| compound | system | functional | result |
|---|---|---|---|
| wurtzite-type AlN with indium substituted on 25% of the cation sites | unstressed, disorder represented by a single Al36In12N48 quasirandom cell | DFT-PBEsol | longitudinal wave velocity along the c axis at constant electric displacement 8.73 km s⁻¹ |
| RuCl(CO)2(a) → Ru(CO)2(a) + Cl(a) on the Ru(0001) facet | - | rev-vdW-DF2 | d_TS(Ru-Cl), breaking bond 3.19 Å; modulus of the imaginary harmonic frequency of the transition structure on a rigid slab 67 cm^-1; transition-state net Bader charge of the adsorbate -0.84 e; ZPVE correction to the forward barrier height -0.01 eV |